Calculated properties

According to rev-vdW-DF2, the reaction Ru(chd)(CO)3* → Ru(chd)(CO)2* + CO* on Al-terminated RuAl(100) precovered with 1.2 chd per nm² (1.61 nm² cell, chd: 1,3-cyclohexadiene) (remark: the saddle has no imaginary mode on a rigid slab; DFT didn't follow the whole path) has a d(Ru–C) at the transition state for the bond being cleaved of 3.15 Å, a net atomic Bader charges summed over the adsorbate in the transition state of -2.60 e and a ΔZPE‡ (forward) of -0.03 eV.
According to DD-PBE0 on HSE06 geometries, the N-vacancy pair (NO–VMg) in cubic MgO in Fm-3m, #225 (charge 0, spin 1/2, about Cs symmetry) (remark: this charge is never the stable one) has a net unpaired spin on all magnesium atoms combined of 0.04 electrons, a net unpaired spin on all nitrogen atoms combined of 0.72 electrons and a net unpaired spin on all oxygen atoms combined of 0.24 electrons.
At the optB86b-vdW on r2SCAN geometries level, Bi migration by the vacancy mechanism in NbN in P-6m2 (on N's site, paired with a vacancy of N) (remark: not checked against measurements) shows a solute–vacancy binding energy (positive = attractive) of 0.53 eV.
According to B2GP-PLYP-D3(BJ)//ωB97X-D3(BJ), gaseous Pt(MeCp)Me2(NH2) (name: amidodimethyl(methylcyclopentadienyl)platinum) (remark: not checked against measurements) has a vertical ionization energy of 8.00 eV, an adiabatic ionization potential of 6.80 eV, an adiabatic electron affinity EA_ad (anion undergoes rearrangement) of 0.87 eV and a vertical photodetachment energy of the anion in its rearranged form of 2.97 eV.
At the LAK on r2SCAN geometries level, the F-43m phase of InAs with Cl-for-As substitution at 6.25% of the As positions (doping level 1.1×10²¹ cm⁻³) (periodic array of neutral dopants, at the undoped r2SCAN+rVV10 lattice, site symmetry mm2, no spin-orbit coupling) (remark: not checked against measurements; the host is distorted throughout the cell; one dopant per cell can't show mixed charge states) shows a number of delocalized host-band carriers per dopant atom of 0.00.
According to HSE06 + one-dimensional multiphonon theory, a H interstitial defect (Hᵢ) in hexagonal GeO₂ (net spin 0 μB at charge +1 and 1 μB at charge 0) (remark: one charge is never the lowest (negative U); the carrier changes its orbital on the way; from an extrapolated curve; other routes probably dominate; such values missed their lab check badly, and real capture can be far faster) has a σ_n (direct multiphonon, 300 K, q = +1) of 2.1e-18 cm², a σ_n (direct multiphonon, 150 K, q = +1) of 4.2e-23 cm², a σ_n (direct multiphonon, 450 K, q = +1) of 1.2e-16 cm², a C_n (300 K, direct multiphonon capture, defect charge q = +1 before capture) of 3.8e-11 cm³/s and an apparent activation energy for thermally activated electron capture, from σ_n(T) near 300 K, capture at charge +1 of 0.31 eV.
At the DFT-PBEsol level, the band of the bend of CH bonded to two C and Ru (the 5th highest in wavenumber of 6 such; 2 modes per cell) at the reacting site after the step RuCp2 → Ru(C5H5)* + C5H5* on uncovered (111) face of aluminum (1.1 nm² cell) (remark: not checked against measurements; the product may have lower forms) shows an integrated IR absorption intensity per cell, polarised along the surface normal of 0.1 km/mol.
According to ωB97X-D3(BJ), the transition state of the gas-phase abstraction Cu(iPr-amd) + NH2 → Cu(CH3CH(CH2)NC(CH3)NCH(CH3)CH3) + NH3 (doublet path; iPr-amd: N,N'-diisopropylacetamidinate) has a distance between the C and H atoms of the bond being broken of 1.42 Å, a MBO(C–H) for the breaking bond of 0.51, a forming N–H bond length of 1.28 Å and a Mayer bond order (MBO) of the N–H bond being formed of 0.52.